At the DFT (PBEsol) level, Zn₂Cd₂MgS₅ (Imm2) shows a polycrystalline transverse sound velocity of 2.349 km s⁻¹ and a Debye temperature from elastic constants of 280.8 K.